Compound & System & Method & Remark & Result \\
\hline
clean InAs(001)-β2(2×4) & reaction H2O(g) → OH* + H* (dissociative adsorption; OH goes to the In atom and H to the As atom) at a threefold atom at the trench's edge and the dimer atom that it bears (bare In and bare As), 2.96 nm² cell & transition-state theory on r2SCAN+rVV10 & this method missed its lab check on barriers & common logarithm of the barrier-crossing frequency per free site, in s⁻¹, from the gas at 1 Torr and 400 °C -0.8; common logarithm of the barrier-crossing frequency per free site, in s⁻¹, from the gas at 1 Torr and 550 °C -0.1; common logarithm of the barrier-crossing frequency per free site, in s⁻¹, from the gas at 1 Torr and 700 °C 0.4; log₁₀ of the first-order rate constant for reaction from the adsorbed state, in s⁻¹, at 400 °C 3.5; log₁₀ of the first-order rate constant for reaction from the adsorbed state, in s⁻¹, at 550 °C 5.2; log₁₀ of the first-order rate constant for reaction from the adsorbed state, in s⁻¹, at 700 °C 6.4 \\
(110) surface of silicon with every outermost atom terminated by a single hydrogen atom & etch step (*Si)(*SiH)2Si(OH) + HF(g) → (*SiH)2SiF(OH) + *SiH (HF breaking the Si-Si back bond), 1.25 nm² cell & transition-state theory on HSE06-D3(BJ)//r2SCAN+rVV10 with a ωB97M-V cluster correction & r2SCAN+rVV10 missed its lab check on barriers & log10 of the elementary-step rate per free surface site in s⁻¹ from the gas at p = 1 Torr and T = 25 °C -24.9; log10 of the elementary-step rate per free surface site in s⁻¹ from the gas at p = 1 Torr and T = 250 °C -12.8; log10 of the elementary-step rate per free surface site in s⁻¹ from the gas at p = 1 Torr and T = 600 °C -6.2; base-10 logarithm of the first-order rate constant in s⁻¹ for reaction of the adsorbed reactant at 25 °C -21.7; base-10 logarithm of the first-order rate constant in s⁻¹ for reaction of the adsorbed reactant at 250 °C -7.0; base-10 logarithm of the first-order rate constant in s⁻¹ for reaction of the adsorbed reactant at 600 °C 0.9 \\
amorphous SiO2 with 1.4 free OH per nm² & ligand transfer O* + CH3COCl → O-CO(CH3)* + Cl*, which hands Cl to a top Si atom (originally bonded to 4 O), 1.45 nm² cell & transition-state theory on HSE06-D3(BJ)//r2SCAN+rVV10 & not checked against measurements; a higher saddle may lie on the way; a lower path may exist; one patch of a glass that a learned potential made; the barrier may be largely the molecule's release from another site; the site is in a strained three-membered ring; the surface is metastable, as it has a lower form & log10 of the gas-surface reaction rate per open site in s⁻¹ at 1 Torr and 150 °C, gas phase as the initial state -11.6; log10 of the gas-surface reaction rate per open site in s⁻¹ at 1 Torr and 250 °C, gas phase as the initial state -9.4; log10 of the gas-surface reaction rate per open site in s⁻¹ at 1 Torr and 350 °C, gas phase as the initial state -7.8; log10 of the first-order rate constant in s⁻¹ for reaction of the adsorbed reactant at 150 °C -9.0; log10 of the first-order rate constant in s⁻¹ for reaction of the adsorbed reactant at 250 °C -4.7; log10 of the first-order rate constant in s⁻¹ for reaction of the adsorbed reactant at 350 °C -1.9 \\
4H-SiC(0001), with one OH on each top Si atom & reaction O-H* + Si2Cl6 → O-Si(SiCl3)Cl2* + HCl (first ligand exchange; SiCl3 = trichlorosilyl), 0.98 nm² cell & transition-state theory on rev-vdW-DF2//r2SCAN+rVV10 & r2SCAN+rVV10 missed its lab check on barriers; on the hexagonally stacked one of this polytype's two terraces & common logarithm of the reaction rate in s⁻¹ per open site under 1 Torr of reactant gas at 100 °C -17.0; common logarithm of the reaction rate in s⁻¹ per open site under 1 Torr of reactant gas at 200 °C -13.6; common logarithm of the reaction rate in s⁻¹ per open site under 1 Torr of reactant gas at 300 °C -11.4; common logarithm of the reaction rate in s⁻¹ per open site under 1 Torr of reactant gas at 400 °C -9.7; log10 of the first-order rate constant in s⁻¹ for barrier crossing from the adsorbed state at 100 °C -10.3; log10 of the first-order rate constant in s⁻¹ for barrier crossing from the adsorbed state at 200 °C -5.7 \\
H-terminated Ge(100)-(2×1) (one H per dimer atom) & etch step (*Ge)2(*GeH)GeCl + HCl(g) → (*Ge)2GeCl2 + *GeH2 (HCl breaking the Ge-Ge dimer bond), 1.28 nm² cell & transition-state theory on HSE06-D3(BJ)//r2SCAN+rVV10 with a ωB97M-V cluster correction & r2SCAN+rVV10 missed its lab check on barriers & log10 of the elementary-step rate per free surface site in s⁻¹ from the gas at p = 1 Torr and T = 25 °C -22.0; log10 of the elementary-step rate per free surface site in s⁻¹ from the gas at p = 1 Torr and T = 250 °C -11.2; log10 of the elementary-step rate per free surface site in s⁻¹ from the gas at p = 1 Torr and T = 600 °C -5.3; base-10 logarithm of the first-order rate constant in s⁻¹ for reaction of the adsorbed reactant at 25 °C -16.1; base-10 logarithm of the first-order rate constant in s⁻¹ for reaction of the adsorbed reactant at 250 °C -3.9 \\
Si0.5Ge0.5(100)-(2×1) surface, each dimer atom capped by one H & etch step H2O2(g) → H2O (near the surface, with no covalent bond to it) + O (on its neighbour Si and a further Si), with the surface's Si-Si parted (the first reaction of H2O2 near the Ge-Si back bond of (*Si)2(*SiH)GeH), near the site: one Si atom starts bonded to Si at 2.35, Ge at 2.38, Ge at 2.40, Ge at 2.41 Å, 1.22 nm² cell & transition-state theory on HSE06-D3(BJ)//r2SCAN+rVV10 & r2SCAN+rVV10 missed its lab check on barriers; another bond may react more easily; one random arrangement of the alloy & log10 of the gas-surface reaction rate per open site in s⁻¹ at 1 Torr and 25 °C, gas phase as the initial state -10.3; log10 of the gas-surface reaction rate per open site in s⁻¹ at 1 Torr and 250 °C, gas phase as the initial state -4.8; log10 of the gas-surface reaction rate per open site in s⁻¹ at 1 Torr and 600 °C, gas phase as the initial state -1.7; log10 of the first-order rate constant in s⁻¹ for reaction of the adsorbed reactant at 25 °C -4.5; log10 of the first-order rate constant in s⁻¹ for reaction of the adsorbed reactant at 250 °C 2.5; log10 of the first-order rate constant in s⁻¹ for reaction of the adsorbed reactant at 600 °C 6.3 \\
β-Si3N4(0001) with NH2 at 6.0 × 10¹⁴ cm⁻² and NH at 6.0 × 10¹⁴ cm⁻² & reaction N-SiH2(SiH3)* + NH3 → N-SiH2(NH2)* + SiH4 (co-reactant's ligand exchange; following N-H* + Si3H8 → N-SiH2(SiH3)* + SiH4; the grafted Si is bonded to one NH of the surface), 1.50 nm² cell & transition-state theory on RPBE//r2SCAN+rVV10 & r2SCAN+rVV10 missed its lab check on barriers & common logarithm of the reaction rate in s⁻¹ per open site under 1 Torr of reactant gas at 100 °C -18.4; common logarithm of the reaction rate in s⁻¹ per open site under 1 Torr of reactant gas at 200 °C -14.4; common logarithm of the reaction rate in s⁻¹ per open site under 1 Torr of reactant gas at 300 °C -11.7; common logarithm of the reaction rate in s⁻¹ per open site under 1 Torr of reactant gas at 400 °C -9.8 \\
a-Al2O3 with an areal fluorine density of 7.2×10¹⁴ cm⁻² & ligand transfer F* + B(CH3)3 → CH3* + BF(CH3)2, which hands CH3 to a top Al atom (originally bonded to 2 O and 2 F), 1.11 nm² cell & transition-state theory on HSE06-D3(BJ)//r2SCAN+rVV10 & r2SCAN+rVV10 missed its lab check on barriers; one patch of a glass that a learned potential made; the products lie above the transition state; the surface is metastable, as it has a lower form & log10 of the gas-surface reaction rate per open site in s⁻¹ at 1 Torr and 150 °C, gas phase as the initial state -3.2; log10 of the gas-surface reaction rate per open site in s⁻¹ at 1 Torr and 250 °C, gas phase as the initial state -2.7; log10 of the gas-surface reaction rate per open site in s⁻¹ at 1 Torr and 350 °C, gas phase as the initial state -2.3; log10 of the first-order rate constant in s⁻¹ for reaction of the adsorbed reactant at 150 °C 3.3; log10 of the first-order rate constant in s⁻¹ for reaction of the adsorbed reactant at 250 °C 4.8; log10 of the first-order rate constant in s⁻¹ for reaction of the adsorbed reactant at 350 °C 5.8 \\
(0001) surface of InN, hydrogen-terminated away from the reaction site & reaction GaCl(g) + NH2* → NH(GaHCl)* (insertion in a surface bond) at a surface In atom, H on three top atoms in four, a neighbouring In bears H, 1.30 nm² cell & transition-state theory on rev-vdW-DF2//r2SCAN+rVV10 & not checked against measurements; other bonds change too; the surface rearranged as it relaxed & common logarithm of the barrier-crossing frequency per free site, in s⁻¹, from the gas at 1 Torr and 400 °C -6.0; common logarithm of the barrier-crossing frequency per free site, in s⁻¹, from the gas at 1 Torr and 550 °C -4.5; common logarithm of the barrier-crossing frequency per free site, in s⁻¹, from the gas at 1 Torr and 700 °C -3.3 \\
fluorinated wurtzite ZnO(10-10), with 11.9 F per nm² & ligand transfer F* + SiH4 → H* + SiH3F, which hands H to a top Zn atom (originally bonded to 4 F and 1 O), 1.34 nm² cell & transition-state theory on HSE06-D3(BJ)//r2SCAN+rVV10 & r2SCAN+rVV10 missed its lab check on barriers; the surface is metastable, as it has a lower form & log10 of the gas-surface reaction rate per open site in s⁻¹ at 1 Torr and 150 °C, gas phase as the initial state -2.1; log10 of the gas-surface reaction rate per open site in s⁻¹ at 1 Torr and 250 °C, gas phase as the initial state -1.2; log10 of the gas-surface reaction rate per open site in s⁻¹ at 1 Torr and 350 °C, gas phase as the initial state -0.6; log10 of the first-order rate constant in s⁻¹ for reaction of the adsorbed reactant at 150 °C 4.1; log10 of the first-order rate constant in s⁻¹ for reaction of the adsorbed reactant at 250 °C 5.5; log10 of the first-order rate constant in s⁻¹ for reaction of the adsorbed reactant at 350 °C 6.5 \\
clean amorphous HfO2 surface & etch step SF6(g) → F (on 1 Hf) + SF5 (on 1 Hf and 1 O) (SF6 breaking its S-F bond), 1.19 nm² cell & transition-state theory on r2SCAN+rVV10 & not checked against measurements; a lower path may exist; one patch of a glass that a learned potential made & log10 of the gas-surface reaction rate per open site in s⁻¹ at 1 Torr and 25 °C, gas phase as the initial state -10.4; log10 of the gas-surface reaction rate per open site in s⁻¹ at 1 Torr and 250 °C, gas phase as the initial state -4.3; log10 of the gas-surface reaction rate per open site in s⁻¹ at 1 Torr and 600 °C, gas phase as the initial state -0.8; log10 of the first-order rate constant in s⁻¹ for reaction of the adsorbed reactant at 25 °C -8.7; log10 of the first-order rate constant in s⁻¹ for reaction of the adsorbed reactant at 250 °C 1.1; log10 of the first-order rate constant in s⁻¹ for reaction of the adsorbed reactant at 600 °C 6.4 \\
otherwise adsorbate-free GaN(11-20) surface & reaction H2(g) + C2H5* → H* + C2H6(g) (exchange with a surface group; the molecule's H atom bonds to the surface group's C atom, and the rest of the molecule stays on the surface) at a surface Ga atom, a neighbouring N bears H, 1.14 nm² cell & transition-state theory on HSE06-D3(BJ)//r2SCAN+rVV10 & not checked against measurements & common logarithm of the barrier-crossing frequency per free site, in s⁻¹, from the gas at 1 Torr and 700 °C -1.5; common logarithm of the barrier-crossing frequency per free site, in s⁻¹, from the gas at 1 Torr and 900 °C -0.7; common logarithm of the barrier-crossing frequency per free site, in s⁻¹, from the gas at 1 Torr and 1100 °C -0.1 \\